CuInP2Se6 (P31c); PBE; ρ_calc 4.27 g/cm^3; formation energy with respect to competing phases -4 meV atom⁻¹; cohesive energy E_c 3.08 eV atom⁻¹
lithium aluminum disulfide (I-42d, no. 122); r2SCAN+rVV10; ρ_calc 2.08 g/cm^3; formation energy with respect to competing phases -75 meV atom⁻¹; cohesive energy E_c 4.35 eV atom⁻¹
KNaNiF5 (Pmmm, no. 47); r2SCAN+U; ρ_calc 3.03 g/cm^3; formation energy with respect to competing phases 62 meV atom⁻¹
niobium indium carbide (P-3m1, no. 164); r²SCAN; ρ_calc 8.03 g/cm^3; cohesive energy E_c 6.13 eV atom⁻¹; DOS at E_F 0.773 per eV per atom; vs experiment: Nb2InC (P63/mmc): density = 8.29 g/cm³ (X-ray diffraction)